ωB97X-D3(BJ) gives gaseous VH(NHMe)3⁺ (singlet, cation of: hydridotris(methylamido)vanadium) a V(center)–H(ligand) distance of 1.590 Å, a V(center)–N(ligand) distance of 1.763 Å, a H–V–N interatomic angle of 99 deg and a θ(N–V–N) of 118 deg.